{"formula": "S1 Te1 W1", "sg": "P6̄m2, no. 187", "xc": "rVV10", "ΔHf [eV per atom]": -0.4}
{"formula": "Al4 Mo1 Pt2 Rh1", "sg": "P4mm, no. 99", "xc": "PET-OMat-S (machine-learned potential)", "ΔHf [eV per atom]": -0.7}
{"formula": "Au2ZnSiSe4", "sg": "I-4", "xc": "MACE-MPA-0 (machine-learned potential)", "ΔHf [eV per atom]": -0.3}
{"formula": "C1 N3 Ta3 Ti1", "sg": "P4mm, no. 99", "xc": "BEEF-vdW", "remark": "doubtful: it includes the strain energy of another functional's geometry", "ΔHf [eV per atom]": -1.0}
{"formula": "C2 Hf3 N2 Nb1", "sg": "P4/mmm, no. 123", "xc": "LDA", "ΔHf [eV per atom]": -1.5}
{"formula": "B4 Ga1 N3 P2", "sg": "Cm, no. 8", "xc": "HSE06", "ΔHf [eV per atom]": -0.4}
{"formula": "Co1 Ir1 Si4", "sg": "R3̄m, no. 166", "xc": "MS0", "ΔHf [eV per atom]": -0.3}
{"formula": "Al1 Ga3 P2 Sb2", "sg": "R3m, no. 160", "xc": "SG4", "ΔHf [eV per atom]": -0.1}
{"formula": "Hf3 Nb3 Pd2", "sg": "Immm, no. 71", "xc": "LDA", "remark": "doubtful: it includes the strain energy of another functional's geometry", "ΔHf [eV per atom]": -0.2}
{"formula": "Ag1 Al1 La1 Y1", "sg": "F4̄3m, no. 216", "xc": "rev-vdW-DF2", "ΔHf [eV per atom]": -0.3}
{"formula": "Cr1 Ni5", "sg": "F4̄3m, no. 216", "xc": "HSE06", "remark": "not the ground state", "ΔHf [eV per atom]": 0.1}
{"formula": "N3 Nb2 Zr1", "sg": "P4/nmm, no. 129", "xc": "HSE06", "ΔHf [eV per atom]": -1.3}